DFT results

NaCl (Fm-3m), in shear on (111) along [11-2], other stresses relaxed / r2SCAN (remark: past the first instability in r2SCAN) / interatomic distance of the most elongated Na-Cl neighbor pair at 49% applied shear strain 3.376 Å